zinc-blende CdS [F-43m, cubic] / DFT-HSE06 / BTE-calculated κ_latt in the direction of easiest heat flow at room temperature (DFT-HSE06): 18.84 W/(m K)
Ba2W2N5(110) surface [C2/m, monoclinic] / DFT-r2SCAN / surface energy σ: 0.81 J/m²
LaPd3In6 [Pmmn] / Meep, on r2SCAN / image contrast of the mask's dense lines: 93.3 % / reticle-induced offset in best focus between two pitches: 12.9 nm
RaNi2F6 [P-31m] / r2SCAN+U / shear modulus: 22 GPa / tensile modulus: 60 GPa
Cd5TeS4 [I-4m2, tetragonal] / r2SCAN+rVV10 / mass density: 5.08 g/cm³ / decomposition energy ΔE_d (compound minus competing phases): 23 meV/atom / cohesive energy (E_coh): 2.85 eV atom⁻¹
LiGe2VO6 [P21/c, monoclinic] / DFT-r2SCAN / phonon MFP at 50% of cumulative κ_L at room temperature from the Boltzmann transport equation with r2SCAN: 46.5 nm / r2SCAN BTE 4ph share of heat-carrying phonon scattering at room temperature: 10.0 %
Gd7Ni2Te2 [Imm2, orthorhombic] / DFT-r2SCAN / phonon MFP at 50% of cumulative κ_L at room temperature from the Boltzmann transport equation with r2SCAN: 20.9 nm / r2SCAN BTE 4ph share of heat-carrying phonon scattering at room temperature: 4.7 %
Sr2Rh12Bi7 [P-6, hexagonal] / DFT-r2SCAN / photon-energy span of the hyperbolic band: 0.00 eV / chroma in the L*a*b* color space: 6 / L* colour parameter: 78 / CIELAB a*: 0.00 / CIE b*: 6 / smallest principal value of ħω_p: 1.36 eV
RaGe4O9 [P321] / DFT-HSE06 / calculated E_gap: 5.02 eV
Ag2Au2In(22-1) surface [C2/c, monoclinic] / DFT-r2SCAN / work function Φ: 4.52 eV
CuAu-ordered InGaSb2(112) surface / DFT-r2SCAN / surface energy σ: 0.48 J/m²
K2CdGeS4 [I-42m, tetragonal] / DFT-HSE06 / calculated E_gap: 3.73 eV
Cs2TeO4(111) surface [Pnma, orthorhombic] / r2SCAN+rVV10 / surface energy σ: 0.34 J/m²
Mg4Pt2GaGe [P-4m2, tetragonal] / DFT-r2SCAN / V/N: 16.3 Å³ per atom
TiSn8GeO20 [Cmm2, orthorhombic], temperature: 300 / Boltzmann equation in r2SCAN / isotropic average of the lattice thermal conductivity tensor at room temperature (Boltzmann transport, r2SCAN meta-GGA): 18.01 W/(m K) / lattice thermal conductivity along the least conductive direction at room temperature (r2SCAN): 15.8 W/(m K) / lattice thermal conductivity anisotropy ratio κ_max/κ_min at room temperature (BTE, r2SCAN): 1.31 / r2SCAN Boltzmann-equation mean phonon linewidth relative to frequency at room temperature: 1.20 % / off-diagonal share of the lattice thermal conductivity at room temperature from r2SCAN Boltzmann transport: 4.37 %
TaNiAl [Amm2] / DFT-r2SCAN (remark: the magnetic order is undecided) / maximum local magnetic moment: 0.43 Bohr magnetons / volume magnetization μ_0M: 0.00 T / unsigned degree of spin polarisation at E_F: 0.00 % / FM stabilisation energy against the most favourable competing order: 0.0 meV per magnetic atom